Calculated properties

hexagonal Y$_2$OsGa$_3$ (P6$_3$/mmc); r2SCAN; formation energy per atom -0.66 eV atom⁻¹
orthorhombic cesium tetrafluorobromate (CsBrF$_4$) (Immm); r2SCAN+rVV10; formation energy per atom -1.80 eV atom⁻¹